DFT results

formula	symmetry	system	method	volume [Å³ per atom]
KMgBi	P4/nmm	-	PBEsol	33.0
RbSc2Cl7	Cmmm	+1.5% isotropic strain within the (001) plane	LDA	25.1
La2Sc2Ge2N	I4/mmm	-	LDA	20.9
HfZrO4	I-4m2	-0.75% biaxial strain in the (001) plane	PBEsol	13.9